Computed values

[r2SCAN meta-GGA] Ca3PdAl3Ge2 [P-62m, hexagonal]: Ge 4p electron count per atom (filled states) = 3.6, centroid of the occupied Ge 4p PDOS (E_F = 0) = -2.03 eV